First-principles data

Crystal & Functional & Remark & Total-energy difference, adatom at the base of the step minus adatom on the terrace [eV] \\
\hline
a single Sn adatom at a close-packed step of Rh(100) & RPBE & - & -0.289 \\
a single Au adatom at a close-packed step of Pt(100) & RPBE & - & -0.010 \\
single Rh adatom at an A step (with a square microfacet) of Ni(111) & RPBE & - & -1.065 \\
single Ti adatom at an A step (with a square microfacet) of Ir(111) & RPBE & - & -1.058 \\
single Sn adatom at an A step (with a square microfacet) of Os(0001) & GGA-PBEsol & - & -1.257 \\
lone Ta adatom on stepped Co(0001) at the B step (triangular microfacet) & r²SCAN+rVV10 & - & -0.793 \\
a single Cu adatom at a B step (with a triangular microfacet) of Zr(0001) & r²SCAN+rVV10 & the slab's magnetism may be an artefact & -0.531 \\
single Al adatom at a B-type step on Al(111) with Co in every other edge site & r²SCAN+rVV10 & the adatom is metastable, as it's lower once it enters or rearranges the surface; the adatom is partly embedded, or the surface buckles under it; the slab's magnetism may be an artefact; the clean slab's structure differs between functionals; the added element's arrangement is assumed & -1.177 \\
single Ni adatom at an A step (with a square microfacet) of Cu(111) & GGA-PBEsol & - & -0.911 \\
single Mg adatom at a densely packed step edge of Au(100) & GGA-PBEsol & - & -0.277 \\
single Sb adatom at a densely packed step edge of Ag(100) & r²SCAN+rVV10 & - & -0.203 \\
single Mn adatom at an A step (with a square microfacet) of Hf(0001) & RPBE & functionals disagree on its spin; the slab's magnetism may be an artefact & -0.552 \\
a single Cr adatom at a B step (with a triangular microfacet) of Pd(111) & r²SCAN+rVV10 & the adatom is metastable, as it's lower once it enters or rearranges the surface; the slab's magnetism may be an artefact & -0.865 \\
a single Ni adatom at an A step (with a square microfacet) of Re(0001) & r²SCAN+rVV10 & - & -0.984 \\
single Al adatom at a densely packed step edge of Nb(110) & GGA-PBEsol & - & -1.066 \\